Crystal; Case; Method; Remark; C_Q(¹⁷O) [MHz]
am-InGaZnO4; "O atom (bonded to 4 Zn; 3.42 Å from the defect) at an O vacancy (charge +2; the missing O was bonded to 2 Ga and 1 Zn; nearest metals Ga at 2.1 Å, Zn at 2.2 Å, Ga at 2.6 Å, Zn at 3.0 Å and In at 3.2 Å)"; LAK on r2SCAN geometries; "such values missed their lab check; a learned potential made the glass"; 2.21